Calculated properties

With r2SCAN meta-GGA, we obtain for LaPbSOCl (space group Pm) (remark: doubtful: the cell and its end members may not have kept one structure) a mixing energy relative to LaPbO₂Cl and LaPbS₂Cl in the P21/m structure of 47.01 meV per atom.